First-principles data

formula  space group  case  experimental value  theory  remark  EA [eV]
YFBr$_2$  -  two-dimensional (2D) nanosheet  -  r2SCAN meta-GGA  -  3.52
hexagonal La$_2$O$_2$S (11-20) surface  -  6.0 Å thick layer  -  DFT-LDA  -  2.03
ordered Si$_{0.5}$Ge$_{0.5}$ (010) surface  Fmmm, orthorhombic  H-terminated 14.3 Å slab  -  r2SCAN meta-GGA  -  3.77
Ga$_2$BP$_3$ (010) surface  Cm, monoclinic  10.9 Å thick layer  -  DFT (PBEsol)  -  5.00
SrCa$_5$Se$_6$ (010) surface  C2/m, monoclinic  12.6 Å thick layer  -  HSE06 hybrid DFT  -  2.24
BaSrCdAs2  Cmc21  (010) surface, 8.7 Å film  -  MS-PBEl  -  1.59
CaZnO$_2$ (10-10) surface  P3$_1$21, trigonal  11.0 Å thick layer  -  PBEsol+D3(BJ)  -  2.21
KCrSeTe (11-20) surface  R3m, rhombohedral  7.9 Å thick layer  -  r2SCAN meta-GGA  -  3.63
Ca$_2$MnBr$_6$  -  substitutional selenium on the bromine site (Se$_{\mathrm{Br}}$) (next to 2 Ca and 1 Mn) in a sheet, site fraction 1/18  -  r2SCAN meta-GGA  doubtful  5.86
ReSeTe  -  substitutional sulfur on the selenium site (S$_{\mathrm{Se}}$) (site 1 of 2) in a sheet, site fraction 1/12  -  DFT (PBEsol)  doubtful  3.81
LiCrBr$_4$  P2/m, monoclinic  two-dimensional (2D) nanosheet, 1 monolayer  -  TASK  -  5.86
InGaSTe  R3m  sheet, 2 layers  -  optB88-vdW  doubtful  5.37
CdS (11-20) surface  R3m, rhombohedral  6.2 Å thick layer  CdS (P63mc): electron affinity = 4.5 eV (approximate value)  DFT-LDA  -  4.44
SrCo$_4$Ge$_6$  -  (001) slab, thickness t ≈ 8 Å (ordered-cell indices), Si substitution at the outermost Ge sites  -  DFT (PBEsol)  -  4.21
ordered WSe$_{0.5}$Te$_{1.5}$  P2$_1$/m, monoclinic  two-dimensional (2D) nanosheet, 2-layer-thick film  -  HSE12s  -  3.49
CaLaAsSe (11-20) surface  R3m, rhombohedral  10.7 Å thick layer  -  BEEF-vdW  -  3.30